Task: estimate the TASK result for a dangling bond on an O atom bonded to three Hf, near the interface between amorphous HfO₂ and 1L MoS₂ (2.0 Å into the amorphous HfO2 from interface 1) (remark: one site in one model; shallow levels aren't counted; the carrier is trapped on other atoms nearby).
Answer: stable charge with the Fermi level at the VBM of monolayer MoS2 0.00 e and stable charge with the Fermi level at the CBM of monolayer MoS2 -1 e

Task: estimate the HISS result for a near-interfacial S-vacancy defect in a stack of hexagonal BN on single-layer MoS₂ (1.5 Å into the monolayer MoS2 from interface 2, at a site bonded to 3 Mo) (remark: one site in one model; shallow levels aren't counted; includes a wider rearrangement of the stack; a broken-symmetry spin state).
Answer: stable charge with the Fermi level at the VBM of monolayer MoS2 1 e and stable charge with the Fermi level at the CBM of monolayer MoS2 -1 e

Q: What does HISS give for an O dangling bond backed by one Al near the amorphous Al₂O₃/monolayer MoS₂ interface (0.3 Å into the amorphous Al2O3 from interface 2) (remark: one site in one model; shallow levels aren't counted; a nearby site is lower; a lower state of another sort isn't counted; includes a wider rearrangement of the stack)?
A: The stable charge with the Fermi level at the VBM of monolayer MoS2 is 1 e and the stable charge with the Fermi level at the CBM of monolayer MoS2 is -1 e.

Q: What does HSE06+D3(BJ) give for an O vacancy near the interface of amorphous SiO2 on monolayer MoS2 (2.7 Å into the amorphous SiO2 from interface 1, at a site bonded to 2 Si) (remark: one site in one model; shallow levels aren't counted)?
A: The stable charge with the Fermi level at the VBM of monolayer MoS2 is 2 e and the stable charge with the Fermi level at the CBM of monolayer MoS2 is 0.00 e.